Crystal & System & Method & Remark & Result \\
\hline
the aqueous equilibrium [WO4]²⁻ + C6H6O3 ⇌ [WO3(C6H5O3)(OH)]²⁻ & ligand, in any protonation state: maltolate & ωB97M-V/SMD//B3LYP-D4 with 12 explicit outer waters plus a DLPNO-CCSD(T) correction found without them & not checked against measurements, and ωB97M-V/SMD's mean absolute error on binding constants is 2.5 log units & log Keq at 25 °C 2.7 \\
the aqueous equilibrium [Hf(OH)6]²⁻ + C3H6O3 ⇌ [Hf(C3H4O3)(OH)4]²⁻ + 2 H2O & ligand, in any protonation state: L-lactate & ωB97M-V/SMD//B3LYP-D4 with 12 explicit outer waters plus a DLPNO-CCSD(T) correction found without them & not checked against measurements, and ωB97M-V/SMD's mean absolute error on binding constants is 2.5 log units; a structure keeps a stray imaginary mode & log Keq at 25 °C 11.5 \\
VO(OH)3 + C4H6O6 = VO(C4H4O6)(OH)(H2O)2 (aqueous) & ligand, in any protonation state: L-tartrate & r2SCAN-D4/SMD//B3LYP-D4 with 12 explicit outer waters & not checked against measurements, and ωB97M-V/SMD's mean absolute error on binding constants is 2.5 log units & log Keq at 25 °C 2.3 \\
[Hf(H3SiO4)(OH)5]²⁻(aq) + H4SiO4(aq) ⇌ [Hf(H3SiO4)2(OH)4]²⁻(aq) + H2O & ligand, in any protonation state: silicate & ωB97M-V/SMD//B3LYP-D4 with 12 explicit outer waters & not checked against measurements, and ωB97M-V/SMD's mean absolute error on binding constants is 2.5 log units & log Keq at 25 °C 5.3; standard-state reaction Gibbs free energy (25 °C) -30.1 kJ/mol \\